{"compound": "the gas-phase dissociative ionization e⁻ + SiH2Et2 → SiH2Et⁺ + C2H5 + 2 e⁻", "method": "ωB97M-V//ωB97X-D3(BJ)", "remark": "not checked against measurements", "0 K thermochemical threshold energy [eV]": 10.62}
{"compound": "polar orthorhombic Hf₀.₅Zr₀.₅O₂ (space group 29) with cation-site Y at 6.25% and compensating O vacancies on 1.56% of the O sublattice", "system": "(111)-oriented film, ε = +3% (biaxial), one Hf₁₅Zr₁₅Y₂O₆₃ special quasirandom structure, monodomain, x1 along the long cell axis, x3 along P referenced to fluorite", "method": "r²SCAN", "remark": "not checked against measurements; the polar phase is strongly distorted", "elastic stiffness C11 [GPa]": 173, "elastic stiffness C22 [GPa]": 328, "elastic stiffness C33 [GPa]": 341, "elastic stiffness C23 [GPa]": 83, "elastic stiffness C13 [GPa]": 25, "elastic stiffness C12 [GPa]": 37}
{"compound": "the aqueous cleavage of the Si-O bond of Si(OSiH3)2F-OSiH3 (a cluster model of SiO2) by water", "system": "3 further explicit waters, in pure water, associative path", "method": "DLPNO-CCSD(T)/CBS//B3LYP-D4 plus ωB97M-V/SMD solvation", "remark": "this method missed its lab check", "G_rel of the reactant complex (RC) at 25 °C, with the infinitely separated reactants set to zero [kJ mol⁻¹]": 27.1, "Gibbs free energy of the first transition state (Si-O bond formation) relative to the separated reactants at 25 °C [kJ mol⁻¹]": 55.4, "ΔG(INT1, adduct) at 25 °C relative to separated reactants [kJ mol⁻¹]": 47.0, "ΔG‡ of TS2 (2 H transfers) measured from the separated reactants at 25 °C [kJ mol⁻¹]": 82.6, "ΔG of the second intermediate vs. separated reactants (adduct, 25 °C) [kJ mol⁻¹]": 74.4, "relative Gibbs energy of intermediate 3 (adduct, 25 °C, separated reactants = 0) [kJ mol⁻¹]": 63.5}
{"compound": "gas-phase reaction Ru(C2H5)Cp(CO) + SiH(OSiH3)3 → RuH(Si(OSiH3)3)(C2H5)Cp(CO)", "system": "second reactant: a molecular model of a hydride; surface modeled: silica", "method": "ωB97M-V//ωB97X-D3(BJ)", "Eckart tunneling correction factor for the highest transition state at 100 °C": 1, "Eckart tunneling correction factor for the highest transition state at 200 °C": 1, "Eckart tunneling correction factor for the highest transition state at 300 °C": 1, "Eckart tunneling correction factor for the highest transition state at 400 °C": 1}
{"compound": "amorphous oxide of In and Zn in the atomic ratio 1:1", "system": "O atom (bonded to 1 In and 3 Zn; 3.84 Å from the defect) at interstitial H (charge -1; as a hydroxyl; nearest metals Zn at 2.7 Å, In at 2.7 Å, In at 2.8 Å, Zn at 2.8 Å and In at 3.0 Å)", "method": "HSE06 on r²SCAN geometries", "remark": "such values missed their lab check; a learned potential made the glass; it may ionize in a larger cell; metals trap two of the electrons, and in HSE06 such forms are almost never as stable as charge +1; includes a lasting rearrangement of the glass", "C_Q(¹⁷O) [MHz]": -1.80}
{"compound": "clean amorphous HfO₂", "system": "reaction MoOCl4 → MoOCl3* + Cl*, surface cell area 1.19 nm²", "method": "r²SCAN+rVV10", "remark": "one patch of a glass that a learned potential made; other bonds change too", "product-state length of the newly formed Mo–O bond [Å]": 1.88, "product-state length of the newly formed Cl–Hf bond [Å]": 2.39}
{"compound": "clean Pt(110) surface after uptake of 2.3 Cl atoms/nm²", "system": "0.87 nm² supercell", "method": "r²SCAN+rVV10", "remark": "its electronic state is in doubt; r2SCAN+rVV10's magnetism here may be an artefact", "number of severed backbonds in the slab cell": 0.0}
{"compound": "otherwise H-terminated 4H-SiC(0001) with bilayer steps", "system": "reaction PH3(g) → PH2* + H* (dissociative adsorption; PH2 goes to the Si atom and H to the C atom) at an atom of a step's edge and a top atom bonded to it (bare C and bare Si), 2.62 nm² supercell", "method": "RPBE//r²SCAN+rVV10", "remark": "not checked against measurements", "adsorption energy of the reactant before it reacts (negative values mean binding) [eV]": -0.48, "overall reaction energy, from the separated reactants to the product [eV]": -2.49}
{"compound": "product complex of the gas-phase reaction Ru(cyclo[CHCHCHCHN])(EtCp) + SiH(NH2)3 → RuH(cyclo[CHCHCHCHN]) + Si(NH2)3(cyclo[C(CH2CH3)CHCHCHCH])", "system": "singlet; second reactant: a molecular model of a hydride on nitride; surface modeled: silicon nitride", "method": "ωB97X-D3(BJ)", "Si–C distance (bond formed in the reaction) [Å]": 1.90, "Mayer bond order of the new Si–C bond made by the reaction": 0.91}
{"compound": "SiCl₃CH₃ adsorbed on the Si-terminated NiSi₂(111) surface", "method": "rev-vdW-DF2", "remark": "this method missed its lab check on binding energies", "G_ads (harmonic), 10 Pa, 200 °C [eV]": 0.80, "G_ads (harmonic), 10 Pa, 300 °C [eV]": 1.03, "G_ads (harmonic), 10 Pa, 400 °C [eV]": 1.27}
{"compound": "Ni₂Al₃", "space_group": "P3̄m1", "system": "Ni_Al center, Al site with multiplicity 1 and Wyckoff letter a", "method": "PBEsol + defect scattering theory", "remark": "not checked against measurements", "isotropic average of the dilute-limit defect resistivity per at.% [μΩ cm per at.%]": 17.3}
{"compound": "amorphous oxide of In and Ga in the atomic ratio 1:5", "system": "O atom (bonded to 1 In and 2 Ga; 3.55 Å from the defect) at interstitial H (charge -1; as H on metal; nearest metals Ga at 1.7 Å, In at 2.3 Å, Ga at 2.5 Å, In at 2.8 Å and In at 3.1 Å)", "method": "HSE06 on r²SCAN geometries", "remark": "such values missed their lab check; a learned potential made the glass; usually not the lowest form at this charge", "C_Q(¹⁷O) [MHz]": 5.34}